First-principles data

GGA-PBEsol run on NbZr2SnO8 (P-4m2, No. 115) finished: volume per atom = 11 Å^3/atom